Simulation summary

bare (0001) β-Si₃N₄, surface N atom (bonded to 2 Si, and to Zr of the adsorbate; 0.3 Å below the adsorbate-free surface's top heavy atom; one of 3 alike) beside intact adsorbed ZrCl4, surface concentration Γ = 0.67 nm⁻² / r²SCAN+rVV10 (remark: the surface is metastable, as it has a lower form) / shortest bond length N-Si: 1.69 Å / longest bond length N-Si: 1.75 Å / bond length N-Zr (to the adsorbate): 2.25 Å